First-principles data

H-saturated Ge(100)-2×1 (two H per dimer, one on each Ge), gain peak (mostly the rock of CH3 bonded to N; the 2nd highest in wavenumber of 3 such) in the infrared difference spectrum (after less before, reacting groups only, field normal to the surface, 20 cm-1 line width) of the step Ge-H* + Hf(NMe2)4 → Ge-Hf(NMe2)3* + HNMe2, cell covering 1.3 square nanometres by r2SCAN+rVV10 (remark: not checked against measurements; the product may have lower forms) => increase in infrared intensity per cell (equivalent single line of the same height) 5.2 km/mol
clean Si(100)-p(2×2) with buckled dimers, gain peak (mostly the C-H stretch of CH2 bonded to C and N) in the infrared difference spectrum (after less before, reacting groups only, field normal to the surface, 20 cm-1 line width) of the step Hf(NEtMe)4 → Hf(NEtMe)3* + NEtMe*, cell covering 1.2 square nanometres by r2SCAN+rVV10 (remark: not checked against measurements; the product may have lower forms) => increase in infrared intensity per cell (equivalent single line of the same height) 39 km/mol
amorphous InGaZnO₄ with a surface OH density of 6.9 nm⁻², gain peak (mostly the Si-H stretch of SiH3 bonded to O; the 2nd highest in wavenumber of 3 such) in the infrared difference spectrum (after less before, reacting groups only, field normal to the surface, 20 cm-1 line width) of the step O-H* + SiH3(NiPr2) → O-SiH3* + HNiPr2, cell covering 1.2 square nanometres by r2SCAN+rVV10 (remark: not checked against measurements; one small patch, and a learned potential made the glass; the product may have lower forms) => increase in infrared intensity per cell (equivalent single line of the same height) 32 km/mol
hydroxylated α-Al2O3(0001), with 15.3 bridging OH per nm², gain peak (mostly the O-H stretch of OH bonded to two Al) in the infrared difference spectrum (after less before, reacting groups only, field normal to the surface, 20 cm-1 line width) of the step O-H* + (O)2HfCl2* → (O)3HfCl* + HCl (earlier: HfCl4 binds at O-H and loses Cl as HCl, then the grafted group loses Cl as HCl to another O-H), 1.4 nm² cell by r2SCAN+rVV10 (remark: not checked against measurements; the product may have lower forms) => increase in infrared intensity per cell (equivalent single line of the same height) 16 km/mol